Calculated properties

r²SCAN+rVV10 gives tetragonal NbRb₂Cl₅F in I4mm a 2p orbital population per F atom (occupied states) of 5.5 and a band center ε_2p − E_VBM of occupied F states of -6.25 eV.
r2SCAN meta-GGA gives cubic GaRhCu₂ in F4̄3m an enthalpy of formation of -0.27 eV atom⁻¹.
r2SCAN meta-GGA gives rhombohedral Nb₃LaBa₃O₁₂ in R3m a pressure derivative of the band gap of 14.9 meV/GPa, a theoretical bandgap volume deformation potential α_V of -1.90 eV, a theoretical derivative of the smallest direct gap with respect to ln V of -1.90 eV and a modulus of hydrostatic compression of 127 GPa.
HSE06 hybrid DFT gives KNpH2F8 in P-1 a theoretical direct gap E_g^dir of 3.66 eV.
r2SCAN meta-GGA predicts that rhombohedral Fe₈Zr₃Y in R3m has a fractional change in magnetic moment per fractional change in volume of 1.05 and a modulus of hydrostatic compression of 126 GPa.
r2SCAN meta-GGA gives orthorhombic Al₅Ru₆Sc in Immm an interband part of Im ε(ω) at a photon energy of 3 eV of 10 and an interband part of Im ε(ω) at a photon energy of 5 eV of 9.0.
r2SCAN meta-GGA gives hexagonal Al₅InCaBa₄ in P6̄m2 an unscreened Drude ħω_p of 2.52 eV, a lowest volume plasmon energy E_p of 10.14 eV, a −ε_1/ε_2 at 633 nm of 0.06, a solar absorptance α_s (opaque) of 46 %, a visible light transmittance of a 10 nm film of 30 % and a hyperbolic window width of 0.00 eV.
r²SCAN+rVV10 predicts that monoclinic Si₂Se₃S in Cm has a pressure derivative of the band gap of -251 meV/GPa, a theoretical bandgap volume deformation potential α_V of 2.92 eV, a theoretical derivative of the smallest direct gap with respect to ln V of 1.49 eV and a modulus of hydrostatic compression of 11.6 GPa.
r²SCAN+U+rVV10 gives monoclinic Hg₂CuRb₃Cl₉ in C2/m a theoretical band gap of 0.75 eV.
r²SCAN shifted to the HSE06 gap gives KSrPuO4 in Cm a refractive index n (λ → ∞) of 1.92, an ε_∞ of 3.68, a n at 589 nm of 1.97, a long-wavelength refractive-index anisotropy of 0.108, a Δn at 589 nm of 0.108 and an Abbe's number of 20.
r²SCAN+rVV10 gives monoclinic C₈H₁₆N₄O₂ in P2₁/c a theoretical band gap of 4.97 eV.
r2SCAN meta-GGA predicts that hexagonal Sc₂(TeO₃)₃ (scandium(III) tellurite) in P6₃/m has a 2p orbital population per O atom (occupied states) of 5.0 and a band center ε_2p − E_VBM of occupied O states of -1.90 eV.